With DFT (PBEsol), we obtain for the (010) monoclinic La6GeTe3S2 surface (C2/m) (12.9 Å thick film) a specific surface energy of 0.9 J/m².
Calculations on the (110) surface of TiVZn4 (P4/mmm) (5.8 Å film) with WC (remark: doubtful: it includes the strain energy of another functional's geometry) yield a specific surface energy of 2.2 J/m².
With DFT (r2SCAN), we obtain for the (0001) surface of Sr2PtSn6 (P-3m1) (12.0 Å film) a specific surface energy of 0.7 J/m².
Calculations on the (001) surface of V3CrMn (Cmcm) (6.1 Å film) with DFT (r2SCAN) yield a specific surface energy of 3.3 J/m².
With DFT (r2SCAN), we obtain for the (110) tetragonal ordered CdS0.5Se0.5 surface (I4_1/amd) (7.8 Å thick film) a specific surface energy of 0.6 J/m².
With PBEsol+SOC, we obtain for the (101) surface of CoNi5 (P4/mmm) (4.8 Å film) (remark: doubtful: it includes the strain energy of another functional's geometry) a specific surface energy of 2.7 J/m².
Calculations on the (010) surface of Nb2Mo3Si10 (Fmmm) (8.0 Å film) with DFT (r2SCAN) yield a specific surface energy of 2.1 J/m².
With DFT (r2SCAN), we obtain for the (10-10) hexagonal Y3AuAl3Ge2 surface (P-62m) (18.1 Å thick film) a specific surface energy of 1.0 J/m².